At the HSE06 level, CaIrGa3 (I4mm, tetragonal) (keeping the CaIrSn3 lattice) shows a theoretical band gap Eg of 0.00 eV. According to HISS+SOC, CdGa4Bi4Te (R3m) has a volume of 32.3 A^3/atom. At the r2SCAN+SOC level, Au2Cu2SnSb (I4mm, tetragonal) (+1% equibiaxial strain in (001)) shows an average DOS within approximately ±0.2 eV of the Fermi level of 0.280 states/eV per atom. At the r2SCAN-L level, Ti3Ni2PdGe3 (Amm2) shows a volume of 14.5 A^3/atom. At the PBEsol+DMFT level, MgNiO2 (I41/amd) (remark: not the ground state) shows a maximum long-time d-shell magnetic moment in the paramagnetic phase of 1.883 μ_B and a largest instantaneous d-shell magnetic moment of 1.912 μ_B. According to r2SCAN, NbV5 (C2/m, monoclinic) has an average DOS within approximately ±0.4 eV of the Fermi level of 1.521 states/eV per atom. According to r2SCAN+D3(BJ), Sc3HF2Br3I3 (Cm, monoclinic) has a highest phonon frequency at q = 0 for the cell used in the calculation of 957.6 cm-1 and an energy relative to the composition-weighted average of ScHBrI and ScFBrI in their R3m forms of -2.835 meV atom⁻¹. According to HSE06, Cd4SSe2Te (Cmmm, orthorhombic) (remark: without LO-TO splitting) has a highest Γ-point phonon frequency of 191 cm-1. At the evGW0@r2SCAN level, B3As2Sb (I-4m2, tetragonal) (+1% equibiaxial strain in (001)) shows a theoretical smallest direct gap of 1.527 eV. At the mBEEF level, Y2O2Se (I4/mmm, tetragonal) shows a volume of 17.8 A^3/atom. At the HSE06 level, Al2O3 (Cmc2_1, orthorhombic) (+1% equibiaxial strain in (001)) shows a theoretical smallest direct gap of 5.917 eV. In the lab, unstrained Al2O3 (α (sapphire), R-3c) shows a band gap of 8.8 eV. According to r2SCAN, K2SeSO8 (P1) has a formation energy from the elements of -1.30 eV per atom. At the Stillinger-Weber (force field) level, wurtzite ZnS (+4.5% [0001]/[11-20] shear strain) shows a strain energy Es of 2.751 meV atom⁻¹ and a shearing stress of 1.000 GPa. According to r2SCAN+D3(BJ), wolframite-type ScTaO4 (P2/c) (-1% uniaxial strain along [100]) (remark: without LO-TO splitting) has a highest Γ-point phonon frequency of 841 cm-1. According to PET-OMat-S (machine-learned potential), SrPdMnSi2 (F222, orthorhombic) has a highest phonon frequency at q = 0 for the cell used in the calculation of 355.1 cm-1. At the PBEsol level, AlSc2Ga2N5 (R-3m) shows a hole eff. mass (directional harmonic avg.) of 0.622 m_0, a Voigt–Reuss–Hill shear modulus of 132.8 GPa, a VRH Young's modulus of 333.1 GPa, an elastic stiffness c11 of 448.9 GPa and an elastic stiffness c12 of 132.6 GPa.